DFT (PBEsol) run on cubic perovskite barium titanium oxide finished: highest zone-centre vibration of the computed cell = 749.0 cm⁻¹
r2SCAN meta-GGA run on BaPtAl₂ [Cmcm, orthorhombic], neutral antisite Al on the Pt sublattice (AlPt), 32-atom cell finished: mean outward shift of the defect site's first shell of neighbours = 0.096 Å, largest shift of a host atom = 0.140 Å
DFT (PBEsol) run on nickel monosilicide (NiSi), (001) surface slab, about 8 Å thick, with Co for the outermost Ni finished: density of states within about 0.2 eV of the Fermi level = 0.418 states/eV per atom
r2SCAN+rVV10 run on Ir5Al6 [Immm], (001) surface, 12.7 Å film finished: surface energy = 2.17 J/m²
rev-vdW-DF2 run on HfZrGe₂ (010) surface [Pmc2₁, orthorhombic], 10.7 Å film finished: density of states within about 0.2 eV of the Fermi level = 0.741 states/eV per atom
r2SCAN+rVV10+SOC run on CuGePS [R3m], (11-20) surface, 5.6 Å film finished: density of states within about 0.2 eV of the Fermi level = 0.343 states/eV per atom
PET-MAD-S 1.6 (machine-learned potential) run on Ba₂NiP [R3m, rhombohedral], Sr replacing Ba (SrBa) (site 2 of 2), 1 in 14 finished: substitution energy = 0.02 eV
r2SCAN meta-GGA run on MnCoZn2 [P4mm], Li substituting for Zn (next to 4 Co and 8 Zn), 1 in 16 finished: lattice constant a = 3.703 Å, lattice constant c = 7.542 Å, mean distance from the doped site to its 12 nearest neighbours = 2.639 Å, change in volume per atom = -0.098 %
DFT (PBEsol) run on HfTiGe₄ (010) surface [Amm2, orthorhombic], 7.4 Å film finished: density of states within about 0.2 eV of the Fermi level = 0.743 states/eV per atom
DFT-LDA run on neptunium disilicide (NpSi₂) [C2/c, monoclinic], Nb replacing Np (NbNp), 1 in 8 finished: density of states within about 0.4 eV of the Fermi level = 1.696 states/eV per atom, spin polarisation near the Fermi level = 9.50 %, net spin moment of the cell = 3.759 μB, largest spin moment on one atom = 3.242 μB
HSE12s run on MgTi₂Pt₂ (100) surface [P4/mbm, tetragonal], 11.3 Å film (remark: doubtful: it includes the strain energy of another functional's geometry) finished: surface energy = 2.28 J/m²
DFT-LDA run on YAg₂Al (110) surface [Fm3̄m, cubic], 7.1 Å film (remark: doubtful: it includes the strain energy of another functional's geometry) finished: surface energy = 1.48 J/m²